Calculations on C2H4N6O (space group Pnn2, #34) with HSE06 yield a calculated electronic band gap of 4.94 eV.